First-principles data

formula & case & theory & remark & result \\
\hline
low-density a-InGaZnO4 (ρ = 5.24 g/cm³) & O atom (bonded to 2 In and 2 Zn at 2.02 to 2.23 Å), pristine structure from quench run 4 & LAK on r²SCAN geometries & such values missed their lab check; a learned potential made the glass & nuclear quadrupole coupling constant C_Q of ¹⁷O 1.48 MHz \\
indium gallium oxide (amorphous, 1 In per 5 Ga) & O atom (bonded to 3 Ga; 3.42 Å from the defect) at interstitial H (charge -1; as a hydroxyl; nearest metals Ga at 2.6 Å, Ga at 2.6 Å, In at 2.8 Å, Ga at 3.1 Å and Ga at 3.1 Å) & DFT (r2SCAN) & such values missed their lab check; a learned potential made the glass; metals trap two of the electrons, and in HSE06 such forms are almost never as stable as charge +1 & nuclear quadrupole coupling constant C_Q of ¹⁷O 5.07 MHz; EFG asymmetry parameter η 0.44 \\
Ga2O3 in the amorphous state & O atom (bonded to 3 Ga; 3.58 Å from the defect) at an O vacancy (charge +2; the missing O was bonded to 3 Ga; nearest metals Ga at 1.7 Å, Ga at 2.0 Å, Ga at 2.0 Å, Ga at 3.0 Å and Ga at 3.5 Å) & LAK on r²SCAN geometries & such values missed their lab check; a learned potential made the glass; includes a lasting rearrangement of the glass & nuclear quadrupole coupling constant C_Q of ¹⁷O 4.16 MHz \\
amorphous In-Ga-Zn-O (In:Ga:Zn = 3:1:2) & O atom (bonded to 2 In, 1 Ga and 1 Zn; 3.53 Å from the defect) at interstitial H (charge +1; as a hydroxyl; nearest metals Zn at 2.3 Å, Ga at 2.4 Å, Zn at 2.7 Å, In at 2.8 Å and Ga at 2.9 Å) & LAK on r²SCAN geometries & such values missed their lab check; a learned potential made the glass & nuclear quadrupole coupling constant C_Q of ¹⁷O 1.94 MHz \\
amorphous In-Ga-Zn oxide (In:Ga:Zn = 5:1:6) & O atom (bonded to 2 In and 2 Zn at 1.90 to 2.21 Å), defect-free, quenched sample 4 & HSE06 on r²SCAN geometries & such values missed their lab check; a learned potential made the glass & nuclear quadrupole coupling constant C_Q of ¹⁷O 1.28 MHz \\
amorphous In-Ga-Zn oxide (In:Ga:Zn = 2:1:1) & O atom (bonded to 2 In and 1 Ga; 3.20 Å from the defect) at an O vacancy (charge +2; the missing O was bonded to 2 In and 1 Ga; nearest metals In at 2.3 Å, Ga at 2.4 Å, In at 2.4 Å, In at 2.7 Å and Ga at 3.5 Å) & LAK on r²SCAN geometries & such values missed their lab check; a learned potential made the glass; includes a lasting rearrangement of the glass & nuclear quadrupole coupling constant C_Q of ¹⁷O 5.50 MHz \\
amorphous In-Ga-Zn oxide (In:Ga:Zn = 1:1:2) & O atom (bonded to 1 Ga and 2 Zn at 1.81 to 2.00 Å), defect-free, quenched sample 3 & r²SCAN with semicore states & such values missed their lab check; a learned potential made the glass & nuclear quadrupole coupling constant C_Q of ¹⁷O 4.16 MHz \\
indium gallium oxide (amorphous, 1 In per 1 Ga) & O atom (bonded to 4 In; 2.25 Å from the defect) at an O vacancy (charge +2; the missing O was bonded to 2 In and 1 Ga; nearest metals In at 2.1 Å, In at 2.4 Å, Ga at 2.6 Å, Ga at 3.6 Å and In at 3.7 Å) & DFT (r2SCAN) & such values missed their lab check; a learned potential made the glass; includes a lasting rearrangement of the glass & nuclear quadrupole coupling constant C_Q of ¹⁷O 2.08 MHz; EFG asymmetry parameter η 0.36 \\
indium gallium oxide (amorphous, 3 In per 1 Ga) & O atom (bonded to 2 In and 1 Ga; 2.47 Å from the defect) at interstitial H (charge -1; as H on metal; nearest metals Ga at 1.7 Å, In at 1.7 Å, Ga at 2.6 Å, In at 2.9 Å and In at 3.4 Å) & DFT (r2SCAN) & such values missed their lab check; a learned potential made the glass; usually not the lowest form at this charge; includes a lasting rearrangement of the glass & nuclear quadrupole coupling constant C_Q of ¹⁷O 5.96 MHz; EFG asymmetry parameter η 0.28 \\
amorphous In-Ga-Zn-O (In:Ga:Zn = 4:1:1) & O atom (bonded to 2 In, 1 Ga and 1 Zn; 2.58 Å from the defect) at interstitial H (charge -1; as H on metal; nearest metals In at 1.8 Å, In at 2.5 Å, In at 2.9 Å, Zn at 3.3 Å and Zn at 3.5 Å) & HSE06 on r²SCAN geometries & such values missed their lab check; a learned potential made the glass; usually not the lowest form at this charge; includes a lasting rearrangement of the glass & nuclear quadrupole coupling constant C_Q of ¹⁷O -2.49 MHz \\
gallium zinc oxide (amorphous, 5 Ga per 1 Zn) & O atom (bonded to 3 Ga; 2.77 Å from the defect) at interstitial H (charge -1; as H on metal; nearest metals Ga at 1.7 Å, Ga at 2.0 Å, Ga at 2.2 Å, Ga at 2.7 Å and Ga at 2.9 Å) & HSE06 on r²SCAN geometries & such values missed their lab check; a learned potential made the glass; usually not the lowest form at this charge & nuclear quadrupole coupling constant C_Q of ¹⁷O 6.42 MHz \\
amorphous In-Ga-Zn-O (In:Ga:Zn = 2:3:1) & O atom (bonded to 1 In and 3 Ga at 1.84 to 2.25 Å), pristine structure from quench run 1 & r²SCAN with semicore states & such values missed their lab check; a learned potential made the glass & nuclear quadrupole coupling constant C_Q of ¹⁷O 3.35 MHz \\
In2O3 in the amorphous state & O atom (bonded to 4 In at 2.06 to 2.41 Å), pristine structure from quench run 1 & LAK on r²SCAN geometries & such values missed their lab check; a learned potential made the glass & nuclear quadrupole coupling constant C_Q of ¹⁷O -1.58 MHz \\
amorphous In-Ga-Zn-O (In:Ga:Zn = 3:1:1) & O atom (bonded to 1 Ga and 2 Zn at 1.79 to 1.94 Å) (the lower in coupling of 2 such), pristine structure from quench run 4 & DFT (r2SCAN) & such values missed their lab check; a learned potential made the glass & nuclear quadrupole coupling constant C_Q of ¹⁷O 4.50 MHz; EFG asymmetry parameter η 0.79 \\
amorphous In-Zn oxide (In:Zn = 1:3) & O atom (neighbours Zn at 2.06 Å (which has 3 O), Zn at 2.08 Å (4 O), Zn at 2.09 Å (5 O), In at 2.14 Å (5 O); 2.6 Å from the defect) at an O vacancy holding one H (charge +1; as H on metal; the missing O was bonded to 1 In and 3 Zn; nearest metals Zn at 2.0 Å, Zn at 2.0 Å, In at 2.4 Å, Zn at 2.4 Å and Zn at 3.2 Å) & DFT (r2SCAN) & such values missed their lab check; a learned potential made the glass & nuclear quadrupole coupling constant C_Q of ¹⁷O 5.04 MHz; EFG asymmetry parameter η 0.53 \\
indium zinc oxide (amorphous, 5 In per 1 Zn) & O atom (bonded to 4 In at 2.17 to 2.28 Å), pristine structure from quench run 1 & HSE06 on r²SCAN geometries & such values missed their lab check; a learned potential made the glass & nuclear quadrupole coupling constant C_Q of ¹⁷O 3.13 MHz \\